Formula & Case & Theory & Remark & Reaction energy for dissociation at 0 K [eV] \\
\hline
gas-phase fragmentation of RuBr$_2$⁺ to Br⁺ and neutral RuBr & - & ωB97M-V//ωB97X-D3(BJ) & not checked against measurements; includes a large, rough spin-orbit shift; a ground state's spin is unsure & 5.39 \\
CH$_3$CF$_2$⁺ → CH$_3$⁺ + CF$_2$ (gas phase) & parent molecule: 1,1-difluoroethyl radical & ωB97M-V//ωB97X-D3(BJ) & not checked against measurements & 4.61 \\